DFT results

## AuInSn in C2/m
DFT-HSE06 results
volume: 24.8 Å³ per atom

## Ti5Mo5Ge3Si3 in Cm, Zr substituting for Ti (next to 2 Ge, 2 Mo, 3 Si and 4 Ti), 1 in 10
N12 results
remark: doubtful: it includes the strain energy of another functional's geometry
substitution energy: 0.10 eV

## Al5W in P6_322, point defect Zn_W, on 1 of 8 sublattice sites
r²SCAN+SOC results
remark: doubtful
substitution energy: 2.29 eV

## RbPd2F5 in Imma
DFT-PBEsol results
density of states within about 0.4 eV of the Fermi level: 0.543 states/eV per atom

## Hf5TiN6 in R32, neutral B interstitial, 48-atom cell, from the pure elements
rev-vdW-DF2 results
remark: doubtful: it includes the strain energy of another functional's geometry
formation energy: 4.30 eV

## RbNaTlBi in R3m, (11-20) surface, 10.6 Å film
TM results
remark: doubtful: it includes the strain energy of another functional's geometry
surface energy: 0.31 J/m²

## ordered Hg0.625Zn0.375Te in P1, neutral point defect Va_Te (site 4 of 8), 32 atoms per supercell, pure elements as reference
DFT-PBEsol results
formation energy: 1.53 eV

## Pd4Cu3Al2 in P-3m1, (10-10) surface, 10.9 Å film
DFT-r2SCAN results
calculated band gap: 0.00 eV

## C2CoLa in Cc, (010)-oriented surface, 13.5 Å thick film
r²SCAN+rVV10 results
surface energy: 1.60 J/m²

## Mo2RuAl5 in P4/mmm, Fe substituting for Ru, 1 in 4
DFT-PBEsol results
density of states within about 0.4 eV of the Fermi level: 0.666 states/eV per atom
spin polarisation near the Fermi level: -1.38 %
largest spin moment on one atom: 2.061 μB

## AuCaScTe3 in P2_1/m, (001)-oriented surface, 9.6 Å thick film
HISS results
calculated band gap: 1.29 eV

## Li2S4ThTl2 in C2/m, neutral point defect Li_Th, 36 atoms per supercell
EV93 results
remark: doubtful: the moment doesn't fit the electron count, so bands are partly filled on this k-mesh
calculated widest gap near the Fermi level: 2.406 eV
calculated gap between filled and empty levels: 0.000 eV

## Mn3Zn2Ga2 in C2/m, (100) surface, 13.4 Å film
DFT-PBEsol results
density of states within about 0.2 eV of the Fermi level: 0.743 states/eV per atom
spin polarisation near the Fermi level: -26.25 %
largest spin moment on one atom: 2.943 μB

## AuCu3 in Pmmm
DFT-PBEsol results
lowest optical phonon at the zone centre (negative if imaginary): 98.76 cm⁻¹

## Al5Ba5P in P-6m2, point defect Sr_Ba (9-fold site), on 1 of 15 sublattice sites
DFT-r2SCAN results
lattice constant a: 5.935 Å
lattice constant c: 11.01 Å
mean distance from the doped site to its 9 nearest neighbours: 3.497 Å
change in volume per atom: -0.396 %

## L12 Fe3Ga in Pm-3m
DFT-r2SCAN results
density of states within about 0.4 eV of the Fermi level: 0.455 states/eV per atom
spin polarisation near the Fermi level: -44.74 %
largest spin moment on one atom: 2.586 μB
experimental value: Fe3Ga (Fm-3m): ordered moment = 1.5 μB (for Fe, 298 K, site A)